First-principles data

Si4 Ta1 W1(010) slab (Cmmm), 8.0 Å film by PBE → vacuum work function 4.24 eV
orthorhombic tungsten diphosphide(010) slab, 16.7 Å film by BLYP → vacuum work function 4.61 eV
Ge2 Ni1 Ru1(100) slab (Pmn21), 9.4 Å film by LDA → vacuum work function 4.85 eV
Ga4 Na1, film, in (100) orientation,, about 8 Å thick by optB88-vdW → vacuum work function 4.01 eV
rock-salt stannous selenide(110) slab (Fm-3m), 6.3 Å film by PBEsol → vacuum work function 4.16 eV; vs expt.: SnSe (Pnma): work function = 3.9 eV
platinum, film, in (001) orientation,, about 10 Å thick, with Rh for the outermost Pt by r2SCAN → vacuum work function 5.13 eV
Ge1 Ir1 Pt1 Si1(100) slab (Pmn21), 3.6 Å film by PBE → vacuum work function 4.69 eV
C3 Hf2 Ti1(010) slab (Cmmm), 20.3 Å film by PBEsol → vacuum work function 4.28 eV
Cu1 Ga1 I4 (C2/m), two-dimensional crystal, 3 layers by PBE+D3(BJ) → vacuum work function 4.99 eV
As1 Be1 Ge1 P1(11-20) slab (R3m), 9.4 Å film by LDA → vacuum work function 5.10 eV
Ir1 Pd1(10-11) slab (R-3m), 7.1 Å film by PBE → vacuum work function 5.06 eV
Br1 C1 Y1, two-dimensional crystal by revPBE → vacuum work function 4.56 eV
Cu1 O2 Sn1 (P4mm), two-dimensional crystal, 1 layer by LDA (remark: doubtful) → vacuum work function 5.22 eV
orthorhombic chromium monoarsenide(010) slab, 7.2 Å film by LDA → vacuum work function 4.77 eV
FeSi-type ruthenium monosilicide(001) slab (P213), 16.6 Å film by PBE0 → vacuum work function 4.79 eV
As1 Ge1 Mg1 P1(11-20) slab (R3m), 6.0 Å film by PBEsol → vacuum work function 5.01 eV
tetragonal LaC2 (I4/mmm), (001) surface, 13.1 Å film by PBE+D3(BJ) → vacuum work function 4.01 eV
Nb1 Se4 W1 (Pmn21), two-dimensional crystal, 1 layer by LDA → vacuum work function 5.87 eV
WP (P-6m2), (11-20) surface, 8.0 Å film by PBEsol → vacuum work function 4.74 eV
N2 Ti1 Zr1(11-20) slab (R-3m), 4.7 Å film by PBE → vacuum work function 3.07 eV
Ir1 Pt1 Si2(010) slab (P21/m), 3.6 Å film by PBE → vacuum work function 4.72 eV
Br2 Ca2 Cu1 O2, neutral Ca vacancy in a sheet, 28-atom cell by PBEsol (remark: doubtful) → vacuum work function 6.34 eV
Pd1 Pt1 Si2(010) slab (Pmc21), 12.2 Å film by PBEsol → vacuum work function 4.68 eV
Hf1 Te4 V1 (P2/m), two-dimensional crystal, 2 layers by r2SCAN → vacuum work function 5.15 eV
C3 Ge3 Si2(11-20) slab (P3m1), 8.2 Å film by PBEsol → vacuum work function 4.64 eV
Co1 P1 W1(001) slab (Pnma), 6.7 Å film by revPBE → vacuum work function 3.85 eV
MnP-type chromium(III) phosphide(010) slab, 4.5 Å film by PBE (remark: doubtful) → vacuum work function 4.66 eV
Co1 Ni1 Si2(110) slab (Pmm2), 6.5 Å film by r2SCAN (remark: doubtful) → vacuum work function 4.91 eV
titanium, film, in (11-20) orientation,, about 7 Å thick by PBE → vacuum work function 3.21 eV
tantalum(IV) carbide, film, in (001) orientation,, about 13 Å thick by LDA → vacuum work function 4.14 eV
Co1 Fe2, film, in (001) orientation,, about 12 Å thick ({110} on the underlying cubic axes), with Ru for the outermost Fe by PBEsol → vacuum work function 5.31 eV
stannic selenide, neutral Se vacancy in a sheet, 36-atom cell by PBE+D3(BJ) → vacuum work function 4.95 eV